Simulation summary

PBEsol on r²SCAN geometries predicts that Si on Nb's site in Nb2N (P-31m) (rich limits set by the pure elements or spontaneous vacancies, ignoring other compounds) (remark: not checked against measurements) has a solution energy of Si under Nb-rich conditions, relative to bulk Si of 2.51 eV and a solution energy of Si under N-rich conditions, relative to bulk Si of 0.90 eV. PBEsol on rescaled r²SCAN geometries predicts that the bound F–vacancy pair, with the vacancy on the Al site, in cubic platinum dialuminide (Fm-3m) (F next to 2 Al, one Pt atom moved from its own site to a site of Al, including the vacancy's formation, F taken from HF with release of H2, removed Al referred to the pure element) (remark: not checked against measurements) has a solution energy without ZPE correction of 2.62 eV and an energy of solution corrected for zero-point vibrations using r2SCAN frequencies of 2.56 eV. PBE0-D3(BJ) on r²SCAN+rVV10 geometries predicts that one HCl molecule in carbon-doped oxide (SiCOH) with two CH3 for every three Si (amorphous Si27C18O45H54 model) (at one cell's lowest site, centred 2.67 Å from the nearest atom of the undisturbed glass, closest contact H to O 1.80 Å) (remark: not checked against measurements; the glass is a bond-switching model) has an incorporation energy relative to the isolated gas species (negative if bound) of -0.38 eV. PBE0-D3(BJ) on r²SCAN+rVV10 geometries gives one HCl molecule in densified amorphous SiO2 (at one cell's lowest site, centred 2.73 Å from the nearest atom of the undisturbed glass, closest contact H to O 1.70 Å) (remark: not checked against measurements; the glass is a bond-switching model; for the intact gas, which may also react with the glass) an incorporation energy relative to the isolated gas species (negative if bound) of -0.03 eV. DD-PBE0 on r²SCAN geometries predicts that an extra Mo atom in phosphosilicate glass with one P to eight Si (charge +2, Fermi level at mid-gap, mean over cells' lowest sites) (remark: not checked against measurements; the glass is a bond-switching model) has a solution energy relative to a free Mo atom of -2.53 eV. DFT (r2SCAN) gives a substitutional Ni impurity at the Ti site (Ni_Ti) in tetragonal dititanium nitride (P42/mnm) (rich limits set by the pure elements or spontaneous vacancies, ignoring other compounds) (remark: not checked against measurements) a solution energy of Ni under Ti-rich conditions, relative to bulk Ni of 2.66 eV and a solution energy of Ni under N-rich conditions, relative to bulk Ni of 0.46 eV. DFT (r2SCAN) gives a Mg interstitial (Mg_i) in tetragonal tungsten disilicide (I4/mmm) (remark: not checked against measurements; may not be converged with the cell's size; it pushes an atom of Si off its site) a heat of solution of Mg from bulk magnesium of 6.70 eV. RPBE on r²SCAN geometries gives an extra Ag atom in amorphous Ta75Si25 (relaxed from the largest voids, mean over sites) (remark: not checked against measurements; a learned potential made the glass) a heat of solution relative to bulk Ag of 2.28 eV.